Computed values

Lu at the Hf position neighboring Ti at the Hf position in monoclinic HfO$_2$ (charge 0, spin 1/2, about C1 symmetry, nucleus: O with 1 Ti at 1.82 Å, 1 Hf at 2.19 Å and 1 Lu at 2.24 Å, 2.58 Å from the atom with the most spin) was studied in HSE06, where its ¹⁷O Fermi contact term equals -15.1 MHz, its ¹⁷O anisotropic HFCC A$_{aniso}$ (A∥ = A$_{iso}$ + 2A_aniso) equals -14.7 MHz, its N↑ − N↓ in the atom's Voronoi cell equals 0.089 electrons, its PAW-sphere s spin population of the atom equals 0.002 electrons and its l = 1 component of the spin population in the atom's PAW sphere equals 0.079 electrons.